Calculated properties

crystal; case; method; remark; elastic modulus C44 [GPa]; elastic modulus C55 [GPa]; elastic modulus C66 [GPa]
polar orthorhombic (Pca21) HfO2 with La on 6.25% of the cation sites and F on 3.12% of the anion sites; stress-free, one quasi-random Hf30La2O62F2 cell, single domain, axis 1 the long one and 3 along the polarization as counted from fluorite; r²SCAN+rVV10; not checked against measurements; 91; 86; 124
Si-alloyed polar Pca2₁ Hf0.5Zr0.5O2 with Si on 3.12% of cation sites; stress-free, one quasi-random Zr16Hf15SiO64 cell, single domain, axis 1 the long one and 3 along the polarization as counted from fluorite; DFT-PBEsol; not checked against measurements; 84; 87; 121
Y-doped polar orthorhombic (Pca2_1) Hf0.5Zr0.5O2 with Y on 6.25% of cation sites, compensating vacancies on 1.56% and uncompensated vacancies on 3.12% of the O sites; stress-free, one quasi-random Hf15Zr15Y2O61 cell, single domain, axis 1 the long one and 3 along the polarization as counted from fluorite; DFT-HSE06; not checked against measurements; 84; 71; 109
ZrO2:Sc (Pca2₁, 6.25% cation-site substitution, 1.56% of O sites vacant for charge balance); (001) film at +1% biaxial strain, one quasi-random Zr30Sc2O63 cell, single domain, axis 1 the long one and 3 along the polarization as counted from fluorite; DFT (LDA); not checked against measurements; 79; 80; 110
12.5% Si-substituted polar orthorhombic HfO2 (Pca21) with layer-by-layer dopant filling of adjacent cation planes normal to a; stress-free, Hf28Si4O64 cell, single domain, axis 1 the long one and 3 along the polarization as counted from fluorite; DFT-HSE06; not checked against measurements; 94; 67; 116
Hf0.5Zr0.5O2:Gd (Pca2₁, 6.25% cation-site substitution, 1.56% of O sites vacant for charge balance); (111) film at -3% biaxial strain, one quasi-random Hf15Zr15Gd2O63 cell, single domain, axis 1 the long one and 3 along the polarization as counted from fluorite; r²SCAN+rVV10; not checked against measurements; 86; 82; 123
HfO2:Sr (Pca2₁, 3.12% cation-site substitution, 1.56% of O sites vacant for charge balance); (001) film at +3% biaxial strain, one quasi-random Hf31SrO63 cell, single domain, axis 1 the long one and 3 along the polarization as counted from fluorite; r²SCAN+rVV10; not checked against measurements; 82; 42; 89
Hf0.5Zr0.5O2:Be (Pca2₁, 3.12% cation-site substitution, 1.56% of O sites vacant for charge balance); (001) film at 0% biaxial strain, one quasi-random Zr16Hf15BeO63 cell, single domain, axis 1 the long one and 3 along the polarization as counted from fluorite; DFT (LDA); not checked against measurements; 85; 83; 119